Simulation summary

H2 adsorbed on methylated amorphous SiO2 (a model of SiOCH), with 2.8 Si-CH3 and 1.4 OH per nm², carrying the product of O-H* + Ru(dmpd)2 → O-Ru(dmpd)* + Hdmpd (1.45 nm² supercell, gas pressure 10 Pa) was studied in transition-state theory on r2SCAN+rVV10 (remark: not checked against measurements; one patch of a glass that a learned potential made; the precursor's own reaction is doubtful; the slab may have a lower form), where its log10 θ$_{eq}$ of the intact molecule at 250 °C, neglecting reactions equals -5.9.

Within transition-state theory on r2SCAN+rVV10, tetrakis(dimethylamido)hafnium adsorbed on a full inhibitor layer of butanethiol (bound by BuSH → C4H9S* + ½ H2; 6.1 per nm²), less one molecule per cell, on bare W(110) (1.48 nm² cell, gas at 10 Pa) (remark: not checked against measurements; the reference layer relaxed to a lower form; with estimated vibrations) is found to have a log10 θ$_{eq}$ of the intact molecule at 250 °C, neglecting reactions of -9.7.

HfCl4 adsorbed on a full inhibitor layer of butyl(dimethylamino)dimethylsilane (bound by SiMe2(nBu)(NMe2) + H* → SiC6H15* + C2H7N; 2.5 per nm²), less one molecule per cell, on amorphous HfO$_2$ with 6.7 OH per 100 Å² of surface (1.19 nm² supercell, gas pressure 10 Pa) was studied in transition-state theory on r2SCAN+rVV10 (remark: not checked against measurements; one patch of a glass that a learned potential made; with estimated vibrations), where its log10 θ$_{eq}$ of the intact molecule at 250 °C, neglecting reactions equals 0.0.

Tricarbonyl(trimethylenemethane)ruthenium adsorbed on a full inhibitor layer of p-toluidine (bound by toluidine → C7H8N* + ½ H2; 5.6 per nm²) on clean TiN(100) (1.78 nm² supercell, gas pressure 10 Pa) was studied in transition-state theory on rev-vdW-DF2//r2SCAN+rVV10 (remark: not checked against measurements; its electronic state is in doubt; with estimated vibrations), where its log10 θ$_{eq}$ of the intact molecule at 250 °C, neglecting reactions equals -11.5.

Within transition-state theory on r2SCAN+rVV10, tricarbonyl(trimethylenemethane)ruthenium adsorbed on half-monolayer Cl adsorbed in the fourfold hollows of Cu(100) (c(2×2) overlayer) (1.01 nm² supercell, gas pressure 10 Pa) (remark: not checked against measurements) is found to have a log10 θ$_{eq}$ of the intact molecule at 250 °C, neglecting reactions of -9.2.

Within transition-state theory on optB88-vdW//r2SCAN+rVV10, tetrakis(dimethylamido)hafnium adsorbed on a full inhibitor layer of butyltrihydroxysilane (bound by Si(nBu)(OH)3 → SiC4H11O3* + ½ H2; 5.1 per nm²), less one molecule per cell, on clean Ru(0001) (1.57 nm² supercell, gas pressure 10 Pa) (remark: not checked against measurements; the reference layer relaxed to a lower form; with estimated vibrations) is found to have a log10 θ$_{eq}$ of the intact molecule at 250 °C, neglecting reactions of -8.0.